Calculated properties

- Ba5Ca in P-62m: r²SCAN lattice constant a 7.653 Å, lattice constant c 7.257 Å, density 3.278 g/cm³, mean distance to the nearest neighbour 4.368 Å, shortest distance between two atoms 4.323 Å
- Pt2CuAl3 in P-4m2, Pb substituting for Al (next to 4 Pt), 1 in 12: r²SCAN lattice constant a 4.209 Å, lattice constant c 11.68 Å, mean distance from the doped site to its 4 nearest neighbours 2.706 Å, change in volume per atom 2.862 %
- tetragonal Be3ZnO4 in #121: HSE06 lattice constant a 4.019 Å, lattice constant c 7.830 Å, density 4.107 g/cm³, mean distance to the nearest neighbour 1.692 Å, shortest distance between two atoms 1.650 Å
- tetragonal La2Pt2In in #127, indium-site lead (Pb_In), substituted fraction x = 1/6: r²SCAN lattice constant a 7.969 Å, lattice constant c 3.914 Å, mean distance from the doped site to its 4 nearest neighbours 3.211 Å, change in volume per atom 0.347 %